Computed values

We ran DFT (r2SCAN) on YPd5Ga2 (I4/mmm) and found that its n(Ga 4p) per atom summed over filled states is 2.2 and its gallium 4p band centre (filled states only, Fermi level at zero) is -4.21 eV. We ran DFT (r2SCAN) on MgTiPt2 (P4/mmm) and found that its 3d-projected local density of states at the Fermi level per eV per titanium atom is 0.81 and its 5d-projected local density of states at the Fermi level per eV per platinum atom is 0.18.